DFT results

At the DFT-r2SCAN level, CdGe2O5 in P-1 shows a number of 2p electrons per oxygen atom in filled states of 5.1 and an occupied O 2p band center relative to the valence band maximum of -2.74 eV.
According to DFT-r2SCAN, Y4N2Se2S in C2/m, #12 has a number of 3p electrons per sulfur atom in filled states of 4.8 and an occupied S 3p band center relative to the valence band maximum of -3.00 eV.